Computed values

## La$_{2}$SiO$_{5}$ in C2/c, No. 15, +3% isotropic strain within the (001) plane
r2SCAN meta-GGA results
remark: without LO-TO splitting
highest Γ-point phonon frequency: 921 cm-1